With r²SCAN+rVV10, we obtain for K2CaZr(C2O4)4·8H2O (I-4) an average QTAIM charge of K of 0.89 e, an average QTAIM charge of Ca of 1.66 e, an average QTAIM charge of Zr of 2.74 e, an average QTAIM charge of H of 0.62 e, an average QTAIM charge of C of 1.75 e and an average QTAIM charge of O of -1.26 e.